Within r²SCAN, BaNbVO₆ (No. 7) is found to have an electronic permittivity by r2SCAN of 4.89. K₂AgNbO₄ (No. 38) was studied in r²SCAN, where its electronic permittivity by r2SCAN equals 4.57. Cs₂PdI₆ (No. 139) was studied in r²SCAN, where its electronic permittivity by r2SCAN equals 8.34. Within r²SCAN, KAuTe (Pmma) is found to have an electronic permittivity by r2SCAN of 5.17. Within r²SCAN, RaHI (No. 129) is found to have an electronic permittivity by r2SCAN of 4.08. Lu₂CI₂ (No. 166) was studied in r²SCAN, where its electronic permittivity by r2SCAN equals 7.67. Na3ScBr6 (C2) was studied in r²SCAN, where its electronic permittivity by r2SCAN equals 3.05. RbNaTiO₃ (No. 15) was studied in r²SCAN, where its electronic permittivity by r2SCAN equals 3.21. KBr3 (Pnma) was studied in r²SCAN, where its electronic permittivity by r2SCAN equals 3.81. Within r²SCAN, CuInGeSe₄ (No. 82) is found to have an electronic permittivity by r2SCAN of 9.18. Within r²SCAN, TlAsS₂ (No. 166) is found to have an electronic permittivity by r2SCAN of 18.93. Pb2ZnO2I2 (C2/m) was studied in r²SCAN, where its electronic permittivity by r2SCAN equals 6.17.